DFT results

## Cl2OSc2 in C2/m
r2SCAN+rVV10 results
bulk modulus K: 37 GPa

## GdLiSe2 in R-3m
r²SCAN results
bulk modulus K: 43 GPa

## O2Sc2Se in P-3m1
r²SCAN results
bulk modulus K: 137 GPa

## Cr3GaNi12 in P4/mmm
r²SCAN results
bulk modulus K: 196 GPa